Crystal & Symmetry & System & Theory & Remark & Transverse speed of sound in a polycrystal [km/s] & Elastic Debye temperature [K] & observed \\
\hline
Fe4Ir2GaSn & P-4m2 & - & DFT (PBEsol) & - & 2.093 & 296.9 & - \\
tetragonal Y3MnO & P4/mbm & - & DFT (PBEsol) & - & 2.853 & 347.0 & - \\
rhombohedral Sc3FeS6 & R-3 & - & DFT (PBEsol) & - & 2.739 & 344.3 & - \\
orthorhombic Al2ZrO5 & Cmcm & - & r2SCAN meta-GGA & - & 4.295 & 639.7 & - \\
Sr2BiNbO6 & C2/m & - & r2SCAN meta-GGA & - & 2.842 & 386.4 & - \\
tetragonal W2CoPtNi2 & P4mm & - & r2SCAN meta-GGA & - & 2.587 & 365.4 & - \\
orthorhombic MgNiO2 & Pmmm & - & DFT (PBEsol) & - & 4.520 & 719.7 & - \\
orthorhombic Ti3W & Immm & - & DFT (PBEsol) & - & 2.450 & 323.9 & - \\
tetragonal Co2AgCu & I-4m2 & - & EAM (force field) & - & 2.050 & 291.9 & - \\
tetragonal ordered Ga0.2Al0.8P0.4As0.6 & I-4m2 & - & SG4 & - & 3.421 & 406.6 & - \\
trigonal MnFe2Co4Ni2 & P3m1 & - & DFT (PBEsol) & doubtful & 3.205 & 488.2 & - \\
orthorhombic HfCr2N & Immm & - & PET-OMat-S (machine-learned potential) & - & 2.519 & 354.7 & - \\
orthorhombic Mo3Pt5 & Pbam & - & DFT (PBEsol) & - & 2.760 & 372.5 & - \\
monoclinic KRb2Ag3O6 & C2/m & C2/m site ordering, fraction of unlike pairs = 67% & MACE-MPA-0 (machine-learned potential) & - & 1.824 & 232.2 & - \\
tetragonal CrAg3 & I4/mmm & - & r2SCAN meta-GGA & - & 1.971 & 256.1 & - \\
monoclinic SrMg2Ti2O7 & Cm & Cm site ordering, fraction of unlike pairs = 50% & SevenNet-0 (machine-learned potential) & - & 3.877 & 568.9 & - \\
tetragonal ordered FeSn0.5Si0.5 & P4/mmm & - & DFT (PBEsol) & - & 2.863 & 412.4 & - \\
monoclinic GaAsAl4N2P4 & Cm & - & DFT (PBEsol) & - & 3.656 & 470.7 & - \\
tetragonal V2CrIr9 & P4/mmm & - & r2SCAN meta-GGA & - & 3.461 & 475.2 & - \\
hexagonal Ti2Cd & P63/mmc & - & HSE06 hybrid DFT & - & 2.728 & 343.4 & - \\
orthorhombic Ba2Mg6Si2Ge & Ima2 & - & PET-OMat-S (machine-learned potential) & - & 3.069 & 339.5 & - \\
rhombohedral ScIn3S6 & R32 & R32 site ordering, fraction of unlike pairs = 50% & PET-MAD-S 1.6 (machine-learned potential) & - & 2.494 & 297.6 & - \\
orthorhombic NbPd2 & Immm & - & DFT (PBEsol) & - & 2.821 & 379.6 & - \\
tetragonal ordered AlAs0.2Sb0.8 & I-4 & - & DFT (PBEsol) & - & 2.713 & 296.4 & - \\
orthorhombic LuZrSi2 & Amm2 & - & r2SCAN meta-GGA & - & 3.382 & 420.6 & - \\
orthorhombic Cs2PdO2 & Immm & - & DFT (PBEsol) & - & 1.906 & 235.4 & - \\
InMnVF6 & P-31c & - & PET-OMat-S (machine-learned potential) & - & 1.954 & 249.7 & - \\
trigonal ZrNbCAs & P3m1 & - & PET-MAD-S 1.6 (machine-learned potential) & - & 3.922 & 520.6 & - \\
Na2TlBr3 & Immm & - & DFT (PBEsol) & - & 1.425 & 153.4 & - \\
hexagonal ordered Mg2PdGa0.5Al0.5 & P-6 & - & PET-MAD-S 1.6 (machine-learned potential) & - & 2.963 & 375.9 & - \\
rhombohedral Mn2Pd4InPb & R-3m & - & DFT (PBEsol) & - & 1.573 & 210.0 & - \\
orthorhombic Au & Cmcm & - & DFT (PBEsol) & - & 1.213 & 159.3 & Au (Fm-3m): transverse speed of sound 1200 m/s (293 K, hard drawn); Au (fcc, Fm-3m): Debye temperature 170 K \\